Computed values

formula & space group & system & method & remark & result \\
\hline
MgInSnBi & P4mm & (110) surface, 7.3 Å film & LDA & doubtful: it includes the strain energy of another functional's geometry & specific surface energy 0.52 J m-2 \\
tetragonal Pb4SnSSe4 (100) & I4/m, #87 & 19.1 Å slab & r2SCAN & - & mean nearest-neighbor separation 2.835 Å; extent of the slab's atomic coordinates along the surface normal 18.29 Å; shortest interatomic distance 2.706 Å \\
trigonal Hf2CuZn6 & P-3m1, #164 & - & HSE06 & - & DOS within ~0.2 eV of EF 0.471 states/eV per atom \\
tetragonal Fe4Pt4Ni (100) & I4/mmm, #139 & 16.1 Å slab & HSE06 & - & WF 4.48 eV \\
orthorhombic Ba2Ga3Al & Fmmm, #69 & La-for-Ba substitution (next to 4 Al and 8 Ga), on 1 of 8 sublattice sites & r2SCAN & - & lattice parameter a 8.859 Å; cell parameter along the b axis 10.15 Å; lattice parameter c 15.32 Å; average distance from the dopant site to its 12 nearest neighbors 3.515 Å; per-atom volume change ΔV/V0 -2.560 % \\
tetragonal TiVW & P4/nmm, #129 & - & r2SCAN+SOC & - & DOS within ~0.2 eV of EF 1.355 states/eV per atom \\
monoclinic W2SeTe3 & P2/m, #10 & - & rVV10 & - & mean atomic volume 25.3 Å³/atom \\
LaRhAgGa2 & Cmme & Au substituting for Ag, 1 in 6 & AM05 & - & DOS within ~0.4 eV of EF 0.542 states/eV per atom \\
cubic MgNbIrNi & F-43m, #216 & Ru-for-Ir substitution, on 1 of 8 sublattice sites & PBEsol & - & ΔE_sub 0.65 eV \\
monoclinic Sr3YAu4Al4 & Pm, #6 & - & v2-sregTM & - & DOS within ~0.4 eV of EF 0.543 states/eV per atom \\
tetragonal MnPd12Au3 & P4/mmm, #123 & neutral Au monovacancy (site 2 of 2), vs. pure elements, 32 atoms/cell & PBEsol & - & E_f 1.64 eV \\
SrCaPd4In2 & P-6m2 & neutral In-on-Ca antisite, 32-atom cell, from the pure elements & r2SCAN+SOC & doubtful: it includes the strain energy of another functional's geometry & E_f 1.07 eV \\
rhombohedral SnGe4Se2Te3 (11-20) & R3m, #160 & 4.1 Å slab & PBEsol & - & specific surface energy 0.26 J m-2 \\
KNbO3 & Amm2 & neutral C interstitial, 30-atom cell & PBEsol & - & calculated HOMO-LUMO energy gap ΔEHL 0.400 eV \\
tetragonal Ca2AgCu3P4 & P-4m2, #115 & Sb-for-P substitution (site 3 of 3), Sb doping level: 25% & r2SCAN & - & 589 nm reflectivity 31.81 %; n at 193 nm 1.409; optical extinction coefficient at a wavelength of 193 nm 1.908 \\
NbRuCu & I4mm & (110) surface, 9.1 Å film & r2SCAN+D3(BJ)-ATM & - & DOS within ~0.2 eV of EF 0.685 states/eV per atom \\